Computed values

Ca3Mg7Zn2 [C2/m], neutral Mg vacancy defect (6-fold site), 36-site supercell | HSE06 hybrid DFT | average DOS within approximately ±0.4 eV of the Fermi level 0.497 states/eV per atom
HfMo2Si8W [Cmmm] | BLYP | average DOS within approximately ±0.4 eV of the Fermi level 0.225 states/eV per atom
Fe4HfTa [F-43m] | DFT-LDA | average DOS within approximately ±0.4 eV of the Fermi level 1.086 states/eV per atom | spin polarization near the Fermi level -19.96 % | max. atomic spin moment ms 1.727 μ_B
OTi6 [C2/m], C-on-O substitution, 1 out of 4 | r2SCAN meta-GGA | average DOS within approximately ±0.4 eV of the Fermi level 0.797 states/eV per atom
ClMo3Se7Ta [Amm2], small pair separation | HSE06+D3(BJ) | average DOS within approximately ±0.4 eV of the Fermi level 0.281 states/eV per atom
AsPd8V2 [P-1], Au-on-Pd substitution (next to 1 As), 1 out of 24 | r2SCAN+D3(BJ)-ATM+SOC | average DOS within approximately ±0.4 eV of the Fermi level 0.717 states/eV per atom
CaLa4Se5 [I4/m], Cl-on-Se substitution (next to 1 Ca and 5 La), 1 out of 15 | N12 | average DOS within approximately ±0.4 eV of the Fermi level 0.866 states/eV per atom
La5Ag2In [I4/mcm], neutral La interstitial, 32-atom cell | HSE06 hybrid DFT | average DOS within approximately ±0.4 eV of the Fermi level 0.924 states/eV per atom
Sc5Si6 [P2/m], Ti substituting for Sc (site 2 of 3), 1 in 20 | DFT-LDA | average DOS within approximately ±0.4 eV of the Fermi level 0.461 states/eV per atom
4H-NbSe2 [P-6m2], W substituting for Nb (site 3 of 3), 1 in 12 | HISS | average DOS within approximately ±0.4 eV of the Fermi level 0.578 states/eV per atom
Pt5Se8Te2 [P3m1], Sb substituting for Se (site 5 of 8), 1 in 24 | HSE06+D3(BJ) | average DOS within approximately ±0.4 eV of the Fermi level 0.210 states/eV per atom
Nb14SnV [P4/mmm], Ta-on-Nb substitution (site 3 of 5), 1 out of 28 | SCAN+rVV10 | average DOS within approximately ±0.4 eV of the Fermi level 1.102 states/eV per atom
Ir5Rh [Amm2] | HSE06 hybrid DFT | average DOS within approximately ±0.4 eV of the Fermi level 0.973 states/eV per atom
Mn2GeS4 [I41/amd], Br substituting for S, 1 in 16 | r2SCAN meta-GGA | average DOS within approximately ±0.4 eV of the Fermi level 0.303 states/eV per atom | spin polarization near the Fermi level 64.39 % | net spin magnetic moment per cell 33.11 μ_B | max. atomic spin moment ms 4.067 μ_B
Y3Cu7Zn2 [C2/m] | HSE06 hybrid DFT | average DOS within approximately ±0.4 eV of the Fermi level 0.456 states/eV per atom
BaGePd2 [P6_3/mmc] | r2SCAN+SOC | average DOS within approximately ±0.4 eV of the Fermi level 0.539 states/eV per atom
G-phase Al12Mn | WC | average DOS within approximately ±0.4 eV of the Fermi level 0.309 states/eV per atom
BiCaPd6 [P4/mmm], Sr-on-Ca substitution, 1 out of 4 | MS2 | average DOS within approximately ±0.4 eV of the Fermi level 0.566 states/eV per atom
CaCu2Ga3 [P6/mmm], neutral Ga-on-Cu antisite, 36-site supercell | DFT (PBEsol) | average DOS within approximately ±0.4 eV of the Fermi level 0.255 states/eV per atom
AgCu2I4 [P-42m], neutral I vacancy defect, 28-site supercell | GFN1-xTB (tight binding) | average DOS within approximately ±0.4 eV of the Fermi level 1.431 states/eV per atom
BaCoFeP2 [I-4m2], neutral Ba vacancy defect, 25-site supercell | r2SCAN meta-GGA | average DOS within approximately ±0.4 eV of the Fermi level 0.381 states/eV per atom
Co4CuRu2 [P3m1] | vdW-DF | average DOS within approximately ±0.4 eV of the Fermi level 1.058 states/eV per atom | spin polarization near the Fermi level -33.10 % | max. atomic spin moment ms 1.635 μ_B
Se5TeY5 [P-1] | HSE06 hybrid DFT | average DOS within approximately ±0.4 eV of the Fermi level 0.301 states/eV per atom
Co20FePd9 [P31m] | r2SCAN meta-GGA | average DOS within approximately ±0.4 eV of the Fermi level 0.853 states/eV per atom | spin polarization near the Fermi level -68.47 % | max. atomic spin moment ms 3.223 μ_B
As2Cu2U [P-3m1], neutral As-on-Cu antisite, 30-site supercell | r2SCAN meta-GGA | average DOS within approximately ±0.4 eV of the Fermi level 0.553 states/eV per atom | spin polarization near the Fermi level 66.01 % | net spin magnetic moment per cell 12.07 μ_B | max. atomic spin moment ms 2.119 μ_B
Nb9Mo7 [Pm-3m] | vdW-DF3-opt1 | average DOS within approximately ±0.4 eV of the Fermi level 0.764 states/eV per atom
BCuPd3Sr [P6/mmm] | HSE06 hybrid DFT | average DOS within approximately ±0.4 eV of the Fermi level 0.237 states/eV per atom
Hf6N8Sc [Fm-3m], neutral interstitial O atom, 30-site supercell | HSE06 hybrid DFT | average DOS within approximately ±0.4 eV of the Fermi level 0.117 states/eV per atom
Ir4Mg2Si4Sr [I-42m], neutral Mg vacancy defect, 33-site supercell | HSE06 hybrid DFT | average DOS within approximately ±0.4 eV of the Fermi level 0.317 states/eV per atom
MoSi4TiW2 [Pmm2], Nb-on-W substitution (site 3 of 4), 1 out of 8 | AM05 | average DOS within approximately ±0.4 eV of the Fermi level 0.517 states/eV per atom
FeNb4Ta [C2/m] | r2SCAN meta-GGA | average DOS within approximately ±0.4 eV of the Fermi level 0.962 states/eV per atom | spin polarization near the Fermi level -2.04 % | Voigt–Reuss–Hill shear modulus 44.35 GPa | Hill-averaged Young's modulus 122.4 GPa | max. atomic spin moment ms 2.057 μ_B | energy of mixing ΔE_mix (reference states: Ta5Fe and Nb5Fe, both in space group C2/m) 14.02 meV per atom
AlCuIrPt [F-43m] | HSE03 (remark: doubtful) | average DOS within approximately ±0.4 eV of the Fermi level 0.263 states/eV per atom